First-principles data

formula	space group	system	method	E_f [eV]
In4Ga3AlAs8	Pm	neutral As vacancy (site 7 of 8), 32-atom cell, from the pure elements	PET-OMat-S+D3(BJ) (machine-learned potential)	2.30